formula, system, theory, remark, result
bare Si(100) p(2×2) surface with tilted dimers, "Cl atom (bonded to Si of the surface; 1.6 Å above the adsorbate-free surface's top heavy atom) of reacted InCl3 (split into In (on Si) and 3 × Cl (on Si)), θ = 0.85 nm⁻²", r2SCAN on r2SCAN+rVV10 geometries, other products may be lower, "Bader charge on Cl in the ground state -0.77 e; final-state Bader charge of Cl, including the core-hole charge -0.03 e; change in adsorbate Bader electron population from the ground state to the core-hole state (overestimates electron transfer) 0.19"
bare NiAl(110), "I atom (bonded to Ni and Al of the surface) of reacted SiI4 (split into Si (on Al and Ni) and 4 × I (on Al and Ni)), coverage 1.08 per nm²", r2SCAN ΔSCF on r2SCAN+rVV10 geometries, not checked against measurements; other products may be lower, "chemical shift of the iodine 3d5/2 binding energy relative to iodine bonded to silicon in SiI4 vapour, corrected by adding the work function of the adsorbate-free surface -2.44 eV; initial-state part of BE(I 3d5/2) + Φ(adsorbate-free surface) − BE(3d5/2 of Si-bonded I in SiI4 gas) 0.11 eV; final-state relaxation contribution to the I 3d5/2 chemical shift from iodine bonded to silicon in the free SiI4 molecule, vacuum-referenced by adding the adsorbate-free surface's work function -2.55 eV"